Simulation summary

DFT (LDA) run on GaP, Ta_Ga, sublattice concentration 1/16 finished: total spin magnetic moment of the cell = 1.902 μ_B, largest single-site spin moment (m_max) = 0.888 μ_B
r²SCAN+D3(BJ)-ATM run on NbCl3Br (C2/m), neutral Cu interstitial, 30-atom cell finished: total spin magnetic moment of the cell = 1 μ_B, largest single-site spin moment (m_max) = 0.332 μ_B
DFT-PBEsol run on Rb2PdF2Cl2 (Cmmm), S_Cl, sublattice concentration 1/8 finished: total spin magnetic moment of the cell = 1 μ_B, largest single-site spin moment (m_max) = 0.407 μ_B
DFT-PBEsol run on tetragonal SrTiO3, N_O (6-fold site), dopant: N, 4.17% finished: total spin magnetic moment of the cell = 1.001 μ_B, largest single-site spin moment (m_max) = 0.358 μ_B
DFT-PBEsol run on InAl2N3 (R3), neutral N vacancy (site 4 of 4), 24-atom cell (remark: doubtful) finished: total spin magnetic moment of the cell = 0.122 μ_B, largest single-site spin moment (m_max) = 0.009 μ_B
PBEsol+D3(BJ) run on metacinnabar (HgS), Pb_Hg, dopant: Pb, 3.7% (remark: doubtful) finished: total spin magnetic moment of the cell = 0.248 μ_B, largest single-site spin moment (m_max) = 0.049 μ_B
DFT-PBEsol run on Mg3NiO4 (Pm-3m), Bi_Ni, sublattice concentration 1/8 finished: total spin magnetic moment of the cell = 1.096 μ_B, largest single-site spin moment (m_max) = 1.252 μ_B
DFT-PBEsol run on BaSr8As6 (R-3), As_i⁰, 30 atoms/cell (remark: doubtful: the moment doesn't fit the electron count, so bands are partly filled on this k-mesh) finished: total spin magnetic moment of the cell = 0.771 μ_B, largest single-site spin moment (m_max) = 0.130 μ_B
DFT-r2SCAN run on HfPt6Cu (P4/mmm), Ni_Cu, sublattice concentration 1/4 (remark: doubtful) finished: total spin magnetic moment of the cell = 1.635 μ_B
DFT (LDA) run on Te4O9 (R-3), As_Te (6-fold site), sublattice concentration 1/8 (remark: doubtful) finished: total spin magnetic moment of the cell = 0.329 μ_B, largest single-site spin moment (m_max) = 0.015 μ_B
DFT-r2SCAN run on MgInBr3 (Pnma), Te_Br (1-fold site), dopant: Te, 4.17% finished: total spin magnetic moment of the cell = 1.001 μ_B, largest single-site spin moment (m_max) = 0.296 μ_B
WC run on Na2SrPbCl6 (R3), Na_Sr⁰, 40 atoms/cell finished: total spin magnetic moment of the cell = 0.970 μ_B, largest single-site spin moment (m_max) = 0.042 μ_B